DFT results

With GGA-PBEsol, we obtain for AgNiZn2 (P4/mmm) (remark: without LO-TO splitting) an ω_max(Γ) of 224 cm^-1.

With PET-OMat-S (machine-learned potential), we obtain for CaSnP2 (I-42d) (remark: without LO-TO splitting) an ω_max(Γ) of 337 cm^-1.

Calculations on YTi2Al6 (P6/mmm) with MACE-MPA-0 (machine-learned potential) yield a stiffness matrix element C44 of 72.14 GPa, a ν (Hill average) of 0.214, a vL (polycrystal) of 6.716 km/s, an isotropic aggregate VS of 4.052 km/s and a θD from the mean sound velocity of 515.2 K.

Calculations on Na4H2O2BrCl (Pm) (-3% strain along [010], no Poisson relaxation) with HSE yield an average nearest-neighbor distance of 1.859 angstrom, a d_min(O–first shell) of 0.961 angstrom and a maximum first-shell bond length around oxygen of 0.962 angstrom.